Computed values

YPt2In (P21/m), (010) surface, 10.9 Å film; DFT (PBEsol); surface energy γ 1.47 J/m^2
Ca₂Ni(001) surface (Cmcm, orthorhombic), 4.0 Å film; HSE06 hybrid DFT (remark: doubtful: it includes the strain energy of another functional's geometry); surface energy γ 0.64 J/m^2
La₄InTe₃(100) surface (I4/mmm, tetragonal), 9.6 Å film; HSE06 hybrid DFT (remark: doubtful: it includes the strain energy of another functional's geometry); surface energy γ 0.50 J/m^2
Pt₂PdNi₄(11-20) surface (R3m, rhombohedral), 6.6 Å film; r2SCAN meta-GGA; surface energy γ 2.03 J/m^2
LaRhPdIn₂(100) surface (P4/nmm, tetragonal), 9.1 Å film; HSE06 hybrid DFT (remark: doubtful: it includes the strain energy of another functional's geometry); surface energy γ 0.88 J/m^2
LaRhGe₂(001) surface (Cmcm, orthorhombic), 8.7 Å film; r2SCAN+D3(BJ)-ATM; surface energy γ 1.29 J/m^2
AlTiTaO₆(100) surface (P4₂nm, tetragonal), 4.6 Å film; r2SCAN meta-GGA; surface energy γ 1.17 J/m^2
ordered Rb₀.₅K₁.₅NaAs(11-20) surface (P3m1, trigonal), 5.3 Å film; DFT-LDA (remark: doubtful: it includes the strain energy of another functional's geometry); surface energy γ 0.27 J/m^2